Calculated properties

| Compound | Space group | Case | Method | S (900 K, doping 1e+18 cm⁻³) [μV K⁻¹] | S (900 K, doping 1e+19 cm⁻³) [μV K⁻¹] | S (900 K, doping 1e+20 cm⁻³) [μV K⁻¹] | S (900 K, doping 1e+21 cm⁻³) [μV K⁻¹] |
|---|---|---|---|---|---|---|---|
| tetragonal LiBeAs | #129 | n-type conduction | r2SCAN with spin–orbit coupling | -603 | -408 | -239 | -149 |